Calculated properties

Within rev-vdW-DF2, the band of the Hf-O stretch of O bonded to three Hf and Si (mixed with the skeletal bend at Si bonded to two Cl, two O and Si; one mode per cell) at the reacting site after the step O-H* + Si2Cl6 → O-Si(SiCl3)Cl2* + HCl (SiCl3 = trichlorosilyl) on hydroxylated monoclinic HfO2(-111) slab carrying 2.3 bridging and 2.3 terminal OH groups per square nanometer (slab model with a cell area of 1.3 nm²) (remark: not checked against measurements; the product may have lower forms; less sure, as it couples to atoms that were held) is found to have an infrared intensity (per cell, field normal to the surface) of 2.0 km/mol.
gaseous GaMe(NH2) (name: amido(methyl)gallium) was studied in G0W0@ωB97X-D3(BJ)//ωB97X-D3(BJ) (remark: not checked against measurements), where its binding energy of occupied level 1 (counted from the highest, with levels of like energy grouped) equals 7.5 eV, its binding energy of occupied level 2 (counted from the highest, with levels of like energy grouped) equals 9.6 eV, its binding energy of occupied level 3 (counted from the highest, with levels of like energy grouped) equals 10.7 eV, its binding energy of occupied level 4 (counted from the highest, with levels of like energy grouped) equals 11.4 eV, its binding energy of occupied level 5 (counted from the highest, with levels of like energy grouped) equals 14.1 eV and its binding energy of occupied level 6 (counted from the highest, with levels of like energy grouped) equals 14.5 eV.
Within PW6B95-D3(BJ)//ωB97X-D3(BJ), the abstraction reaction NbF5 + GeH3 → NbF4 + GeH3F in the gas phase (remark: the same calculation in ωB97M-V missed its lab check on transition metals' reaction enthalpies) is found to have a reaction enthalpy at 298 K of -20.9 kJ/mol.
Within collision-limit rate theory on PBE0-D3(BJ)//ωB97X-D3(BJ), the homogeneous gas reaction in which WH2(O)Cl2 and BH3 swap ligands to yield WH3(O)Cl and BH2Cl (remark: not checked against measurements; no saddle was found, and the real rate may be far lower) is found to have a log10 of an upper bound on the rate constant in cm³ molecule⁻¹ s⁻¹ (100 °C, high-pressure limit) of -9.4, a log10 of an upper bound on the rate constant in cm³ molecule⁻¹ s⁻¹ (200 °C, high-pressure limit) of -9.3, a log10 of an upper bound on the rate constant in cm³ molecule⁻¹ s⁻¹ (300 °C, high-pressure limit) of -9.2 and a log10 of an upper bound on the rate constant in cm³ molecule⁻¹ s⁻¹ (400 °C, high-pressure limit) of -9.2.
a Se vacancy with added 2 H near the interface of amorphous Al2O3 on monolayer WSe2 (within 1L WSe2, 1.6 Å away from interface no. 1) was studied in HSE06+D3(BJ) (remark: one site in one model), where its net spin moment (charge state +1) equals 1 μB and its largest Hirshfeld spin of one atom, on W (charge state +1) equals 0.72 μB.
Within binary-encounter-Bethe (BEB) theory on G0W0 levels//ωB97X-D3(BJ), gaseous As(vinyl)3 (name: trivinylarsine) (remark: not checked against measurements) is found to have an electron energy at the peak of the ionization cross section of 68 eV.
Within PBEsol on HSE06 geometries, a Zn-on-La substitution (Zn_La) in A-lanthanum oxide (charge -2, spin 1/2, about Cs symmetry, nucleus: Zn with 3 O at 2.13 to 2.14 Å, part of the defect and with the most spin) (remark: this charge is never the stable one) is found to have a quadrupole coupling eQVzz/h of ⁶⁷Zn of 10.6 MHz and a net spin on the atom (in its Voronoi cell) of 0.426 electrons.
the reaction Ni(iPr-dad)2* → Ni(CH3CH(CH3)NCHCHNC(CH3)CH3)(iPr-dad)* + H* on Al/Ni-terminated NiAl(110) precovered with 7.3 CH3 per nm² (1.64 nm² cell, iPr-dad: 1,4-diisopropyl-1,4-diazabutadiene) was studied in harmonic transition-state theory on RPBE//rev-vdW-DF2 (remark: the barrier may be too high, as the path starts above the reactants' lowest state; may be too fast, as any rise to the separated fragments isn't counted; the reactant is unbound in this method, so this means little), where its log10 of the forward rate constant in s⁻¹ (200 °C) equals -12.9, its log10 of the forward rate constant in s⁻¹ (300 °C) equals -8.5 and its log10 of the forward rate constant in s⁻¹ (400 °C) equals -5.5.
the fcc Al Σ11 (113)[1-10] symmetric tilt GB with O at the boundary (interstitial, 2.52 solute atoms/nm²) was studied in r2SCAN, where its shortest O-Al distance equals 1.85 Å and its expansion normal to the boundary, relative to the clean one equals 0.11 Å.
Within LAK on r2SCAN geometries, an O atom (bonded to 1 In and 2 Ga; 3.39 Å from the defect) at an O vacancy holding two H (charge 0; as two H on metals; the missing O was bonded to 1 In and 2 Ga; nearest metals Ga at 2.0 Å, Ga at 2.2 Å, In at 2.3 Å, Ga at 2.8 Å and Ga at 3.5 Å) in amorphous oxide of In and Ga in the atomic ratio 1:2 (remark: such values missed their lab check; a learned potential made the glass) is found to have a quadrupole coupling C_Q of ¹⁷O of 4.43 MHz.
Within rev-vdW-DF2, the reaction SiHCl3* → SiCl3* + H* on Si-terminated tetragonal WSi2(112) precovered with 6.4 Br per nm² (1.24 nm² cell) (remark: this method missed its lab check on clean surfaces' barriers; the layer has a lower arrangement that the search missed; the barrier may be too high, as the path starts above the reactants' lowest state; the surface itself rearranges; the layer rearranges into a higher form than its reference, and a lower one may exist) is found to have an energy of the transition state relative to the gas-phase reactant of 1.23 eV and an energy of the transition state less that on the clean surface, both relative to the gas of 1.17 eV.
A Ru-on-Ti substitution (Ru_Ti) in rutile (titanium dioxide) (spin state with total moment 2 μB for defect charge 0 and 1 μB for defect charge -1) was studied in HSE06 (remark: depends on the cell's size; such values missed their lab check), where its relaxation energy (charge 0, from the geometry of charge -1) equals 0.73 eV, its Huang Rhys factor (charge 0, from the geometry of charge -1) equals 14, its effective phonon energy (charge 0, along the 0/-1 configuration coordinate) equals 42 meV, its relaxation energy (charge -1, from the geometry of charge 0) equals 0.71 eV, its Huang Rhys factor (charge -1, from the geometry of charge 0) equals 13 and its effective phonon energy (charge -1, along the 0/-1 configuration coordinate) equals 42 meV.